Calculations on the product complex of the gas-phase ligand exchange RhF6 + SiH3N(CH3)2 → Rh(N(CH3)2)F5 + SiH3F (quartet) with r2SCAN-D4//ωB97X-D3(BJ) (remark: not checked against measurements) yield a H − H(separated reactants) at 298 K of -297.1 kJ mol⁻¹.
Calculations on intact adsorbed H2S on HfO2(001) (monoclinic, fluorinated, bridging F: 7.6 nm⁻²) (areal coverage of 0.95 per square nanometer) with r2SCAN on r2SCAN+rVV10 geometries (remark: one of several forms of this termination; the surface is metastable, as it has a lower form) yield a ΔE_vac (adsorbate-covered minus adsorbate-free surface) of -0.36 eV.
Calculations on Zr substituting for Rh at the Σ3 (112)[1-10] symmetric tilt grain boundary in RhAl with the CsCl structure (one impurity atom per 0.87 nm²) with r2SCAN (remark: not checked against measurements) yield a Rice-Wang strengthening energy per solute atom (positive = strengthening, negative = embrittling), solute in its most stable site on either fracture surface of -1.65 eV, a change in ideal work of separation per area, solute in its most stable free-surface site on either side of -0.30 J/m2 and an E(solute at its most stable site on either fracture surface) − E(solute substituted in bulk RhAl) of -3.04 eV.
With r2SCAN+rVV10, we obtain for a surface Ti atom (bonded to 5 O, and to I of the adsorbate; 0.8 Å below the adsorbate-free surface's top heavy atom; one of 3 alike) beside intact adsorbed HfI4 on bare anatase TiO2(101) (coverage 0.86 per nm²) a distance from Ti to its nearest bonded O neighbour of 1.85 angstrom, a largest bond length d(Ti–O) of 2.03 angstrom and a r(Ti_surf–I_ads) of 2.82 angstrom.
With r2SCAN on HSE06 geometries, we obtain for a niobium-for-aluminum substitution in alpha-Al2O3 (charge +1, spin 1/2, about C1 symmetry, nucleus: O with 3 Al at 1.86 to 2.03 Å and 1 Nb at 2.09 Å, 2.09 Å from the atom with the most spin) a ¹⁷O NQCC of 2.64 MHz and a site spin magnetisation (Voronoi-cell integration) of 0.040 electrons.
With rev-vdW-DF2//r2SCAN+rVV10, we obtain for β-phase Si3N4(10-10) with 4.5 nm⁻² NH2 and 4.5 nm⁻² NH, with 3.0 nm⁻² NH2 exchanged for Br (A = 1.32 nm² per surface cell) a vacuum level offset between the modified and unmodified surfaces (modified minus unmodified), referenced to the bulk-like region of the slab of 1.07 eV.
Calculations on hydrogen diffusion from below toward the Ru(10-10) surface (adsorbed hydrogen at 10.1 atoms/nm² (7 per cell), the least strongly bound atom going from its preferred site ≤2.15 Å deep to its preferred surface site, co-adsorbates left on the surface, classical hopping without tunneling) with rev-vdW-DF2 + harmonic transition-state theory (remark: not checked against measurements) yield a log₁₀[k(200 °C)/s⁻¹] of 11.1, a log₁₀[k(300 °C)/s⁻¹] of 11.4 and a log₁₀[k(400 °C)/s⁻¹] of 11.7.
With PBEsol, we obtain for oxygen atoms inserted at random interstitial positions in orthorhombic TiSi2 (Cmcm) (3.0 per 100 lattice sites, begun on the site that a later DFT search found) a typical d_NN(O–O) of 3.87 angstrom, a typical shortest O–Ti distance for each O atom of 2.08 angstrom, a typical shortest O–Si distance for each O atom of 1.71 angstrom, a typical d_NN(Ti–Ti) of 3.26 angstrom, a typical shortest Ti–Si distance for each Ti atom of 2.56 angstrom and a typical d_NN(Si–Si) of 2.41 angstrom.